| Compound | Symmetry | System | Method | Result |
|---|---|---|---|---|
| TaZnGaMg | I-4m2 | on the lattice of TaZnGaAl | r2SCAN | mean nearest-neighbour distance 2.660 Å; average Mg-site bond length (12 nearest neighbors) 2.803 Å |
| AlRu | I4_1/amd | on the lattice of RuPt | r2SCAN | mean nearest-neighbour distance 2.719 Å; average Al-site bond length (12 nearest neighbors) 2.727 Å |
| Ag2CaS2 | I4_1/amd | on the lattice of SrAg2S2 | HSE06 | mean nearest-neighbour distance 2.519 Å; average Ca-site bond length (6 nearest neighbors) 3.043 Å |
| LiMnCl6 | C2/m | on the lattice of LiTcCl6 | rVV10 | mean nearest-neighbour distance 2.309 Å; average Mn-site bond length (6 nearest neighbors) 2.289 Å |